Calculated properties

| crystal | space group | system | functional | remark | E_surf [J m⁻²] |
|---|---|---|---|---|---|
| tetragonal CaRuNiSi2 | I-4m2 | (100)-oriented surface, 7.9 Å thick | MACE-MPA-0 (machine-learned potential) | - | 1.48 |
| rhombohedral Si4C | R-3m | (11-20)-oriented surface, 5.2 Å thick | DFT-HSE06 | doubtful: it includes the strain energy of another functional's geometry | 1.14 |
| orthorhombic La2NiSn4 | Amm2 | (010)-oriented surface, 9.0 Å thick | DFT-PBEsol | - | 1.14 |
| tetragonal CaScPt2Al | I-4m2 | (100)-oriented surface, 6.2 Å thick | r²SCAN+SOC | - | 1.24 |
| rhombohedral InSbO3 | R3m | (11-20)-oriented surface, 8.9 Å thick | DFT (LDA) | doubtful: it includes the strain energy of another functional's geometry | 1.04 |
| CaMgAgGa | F-43m | (110) surface, 7.3 Å film | vdW-DF3-opt2 | doubtful: it includes the strain energy of another functional's geometry | 0.84 |
| trigonal CaCu2S2 | P-3m1 | (11-20)-oriented surface, 7.7 Å thick | DFT-r2SCAN | - | 0.66 |
| Pd7Cu5 | C2/m | (100) surface, 10.8 Å film | MEAM (force field) | - | 1.55 |
| theta-CuGa2 | P4/mmm | (001) surface, 17.3 Å film | DFT-PBEsol | - | 1.07 |
| rhombohedral Ni3Au2In2 | R-3m | (0001)-oriented surface, 20.0 Å thick | DFT-r2SCAN | - | 1.19 |
| ErH3O3 | P63/m | (0001) surface, 3.5 Å film | DFT-PBEsol | not the ground state; doubtful: the run may have ended in a false, metastable or unconverged electronic or spin state | 0.36 |
| tetragonal SrPdSb | I41md | (100)-oriented surface, 4.5 Å thick | DFT-HSE06 | doubtful: it includes the strain energy of another functional's geometry | 0.79 |
| ZnAs2 | P21/c | (001) surface, 3.9 Å film | DFT-PBEsol | - | 0.54 |
| tetragonal FrTl2Cl3 | I4/mmm | (100)-oriented surface, 7.0 Å thick | DFT-HSE06 | - | 0.17 |
| monoclinic Mg3Se2Te | Cc | (010)-oriented surface, 13.0 Å thick | PET-OMat-S (machine-learned potential) | - | 0.36 |
| monoclinic ordered Cd0.5Zn0.5Se0.5Te0.5 | Cc | (010)-oriented surface, 12.9 Å thick | optB88-vdW | doubtful: it includes the strain energy of another functional's geometry | 0.43 |